DFT results

compound; space group; case; method; remark; elastic tensor component C44 [GPa]; isotropic Poisson ratio (VRH); longitudinal sound speed in the polycrystalline material [km s⁻¹]; transverse wave speed c_T in a polycrystalline solid [km s⁻¹]; Debye temperature from elastic constants [K]
W₈Re intermetallic; I4/mmm; on the lattice of Nb8Re; PET-OMat-S (machine-learned potential); -; 99.66; 0.280; 4.446; 2.458; 311.9
NaCd2AlTe4; I-42m; -; MACE-MPA-0+D3(BJ) (machine-learned potential); doubtful: it relaxed to a cell whose proportions differ from the given one's by over 8%; 13.27; 0.372; 2.510; 1.134; 117.7